Computed values

1. silylation channel of the gas-phase WCl5 + SiH4 reaction leading to W(SiH3)Cl4 + HCl: ωB97X-D3(BJ) entropy of the doublet transition state relative to the separated reactants at 298 K and 1 bar -141.4 J/(mol K), change in zero-point energy on going from the free reactants to the doublet transition state -0.2 kJ mol⁻¹
2. tetragonal (P42/nmc) phase of HfO2 doped with Ni on 3.12% of cation sites, with 1.56% of the O sites vacant for charge compensation, σ = 0, single SQS configuration, Hf31NiO63: r2SCAN+rVV10 (remark: this method missed its lab check; the tetragonal cell is distorted, and is tetragonal only on average) relative energy with respect to the ferroelectric Pca2_1 phase 58.7 meV per formula unit
3. polar orthorhombic HfO2 with Si substituting for 6.25% of the cations, Hf30Si2O64 SQS (one configuration), (111) film strained biaxially by -1%, collective polarization reversal, anions crossing the cation planes, Pbcm-mediated: r2SCAN+rVV10 (remark: not checked against measurements) activation barrier for ferroelectric switching 183.5 meV per formula unit, energy of the switched state relative to the initial state, with the dopant sites unchanged -6.6 meV per formula unit, half the switched polarization along c 81.7 μC/cm2, spontaneous polarization along the film normal 48.5 μC/cm2
4. gas-phase reaction SiH3(NMe2) → SiH(NMe2) + H2: ωB97M-V//PBE0-D3(BJ) (remark: this method missed its lab check) ΔH‡ (298 K), one step 253.9 kJ mol⁻¹, one-step activation free energy at 298 K and 1 bar 252 kJ mol⁻¹, one-step activation free energy at 500 K and 1 bar 251 kJ mol⁻¹, one-step activation free energy at 700 K and 1 bar 251 kJ mol⁻¹
5. gaseous ReOCl, name: chlorooxorhenium: PBE0-D3(BJ)//ωB97X-D3(BJ) (remark: not checked against measurements) vertical ionisation energy (VIE) 8.93 eV, adiabatic IP 8.89 eV, EA_vert 1.73 eV, EA_ad 1.99 eV, VDE (anion) 2.19 eV
6. cobalt silicide (CoSi) (space group P213, #198), C randomly substituted for Si, defect-to-lattice-site ratio 6.2:100, corresponding to 12% of the silicon positions: r2SCAN on PBEsol geometries approximate Co share of the projected DOS at the Fermi level 96 %, approximate Si share of the projected DOS at the Fermi level 3 %, approximate C share of the projected DOS at the Fermi level 1 %
7. perovskite polymorph of BaTiO3, (001) film at +3% biaxial strain, space group Amm2, pseudocubic axes a ≤ b, single domain at 0 K and fixed strain: r2SCAN+rVV10 with PBEsol's Born charges and ε∞ (remark: this method missed its lab check; the cell is polar, so this may be a frozen ferroelectric's response) smallest principal static dielectric constant εs,min 17.9, middle principal value of the diagonalised static permittivity tensor 29.8, maximum principal static relative permittivity 73.8
8. a-Si3N4 with 4.3 NH2/nm² and 4.3 NH/nm², reaction NH2* + benzotriazole → C6H4N3* + NH3, 1.16 nm² surface unit cell, gas-phase pressure of 10 Pa: transition-state theory on ωB97M-V//r2SCAN+rVV10 (remark: not checked against measurements; its edge-sharing tetrahedra may be unusually reactive; one patch of a glass that a learned potential made; the slab has a lower form) Ea for desorption of the gaseous product (Arrhenius, 250 °C) 0.41 eV, log10 of the desorption rate constant of the gaseous product in s⁻¹ at 250 °C 10.9
9. α-cristobalite SiO2(101) with 4.9 NH2 per nm², band of the twist of NH2 bonded to Hf and Si (mixed with the rock of NH2 bonded to Hf and Si; one mode per cell) at the reacting site after the step N-H* + Hf(NEtMe)4 → N-Hf(NEtMe)3* + HNEtMe, 1.6 nm² cell: r2SCAN+rVV10 (remark: not checked against measurements; one of several forms of this termination; the product may have lower forms) absolute IR intensity A per cell (E-field perpendicular to the surface) 12 km/mol
10. wurtzite AlN (space group P63mc), N on Al's site, charge +3, spin 1/2, about Cs symmetry, nucleus: N with 3 Al at 1.88 to 1.91 Å, with the most spin: DD-PBE0 on HSE06 geometries ¹⁴N isotropic hyperfine coupling constant 23.4 MHz, ¹⁴N anisotropic hyperfine constant b (A∥ = a + 2b) 37.8 MHz, e²Qq/h (¹⁴N) 5.82 MHz, spin-up minus spin-down electron count in the atom's Voronoi cell 0.839 electrons
11. the gas-phase dissociation Hf(MeCp)2Me⁻ → Hf(MeCp)Me⁻ + MeCp: ωB97M-V//ωB97X-D3(BJ) (remark: not checked against measurements) 0 K dissociation energy 4.46 eV
12. Pca21 Y:ZrO2 (12.5% Y on the cation sublattice, 3.12% compensating V_O on the O sublattice, dopants filling adjacent (001) cation planes in sequence), stress-free Zr28Y4O62 cell, monodomain, 1 = long axis, 3 = polarization direction with fluorite as the nonpolar reference: DFT (PBEsol) (remark: not checked against measurements; the polar phase is strongly distorted) piezoelectric constant e31 1.33 C/m2, piezoelectric constant e32 -0.97 C/m2, piezoelectric constant e15 0.19 C/m2, piezoelectric constant e24 1.00 C/m2
13. Li atom dissolved interstitially in amorphous SiOCN with 11% H content, in the 0 charge state, mean over the most stable site of each cell: r2SCAN meta-GGA (remark: the glass is a bond-switching model; charge or spin leaves the guest in some cells) Bader charge of Li 0.91 e, net spin moment 1 μ_B
14. amorphous Al2O3 with 7.2 F atoms/nm², Al atom (bonded to 3 Cl, and to F of the surface) of intact adsorbed AlCl3, adsorbate coverage of 0.90 per nm²: r2SCAN ΔSCF on r2SCAN+rVV10 geometries (remark: its lab check passed, but had no case like this; one small patch, and a learned potential made the glass; the surface is metastable, as it has a lower form; its calibration, in a metal, may not carry over; a bond of the surface opens) BE(Al 2p3/2) relative to E_vac of the surface prior to adsorption (single-line experimental calibration) 81.73 eV
15. amorphous In-Ga-O with In:Ga = 3:1, Ga atom (bonded to 4 O; 3.30 Å from the defect) at an O vacancy holding one H (charge -1; as H on metal; the missing O was bonded to 2 In and 2 Ga; nearest metals Ga at 2.0 Å, In at 2.2 Å, In at 2.4 Å, Ga at 2.5 Å and Ga at 3.3 Å): HSE06 on r2SCAN geometries (remark: such values missed their lab check; a learned potential made the glass; it may ionize in a larger cell; metals trap two of the electrons, and in HSE06 such forms are almost never as stable as charge +1; includes a lasting rearrangement of the glass) ⁷¹Ga quadrupolar coupling constant C_Q 8.7 MHz
16. Al-terminated Al3Ta(110) with one Ta atom 1.3 Å below the surface replaced by N, structural relaxation displaces nitrogen from the site: RPBE on rescaled rev-vdW-DF2 geometries (remark: the same calculation in rev-vdW-DF2 missed its lab check on pure metals) substitution energy of N for Ta (N referenced to gas-phase NH3 minus 3/2 H2, Ta to solid Ta) 2.56 eV, energy of the impurity at this site relative to the same kind of site 4.0 Å deep (negative means more stable here) 0.07 eV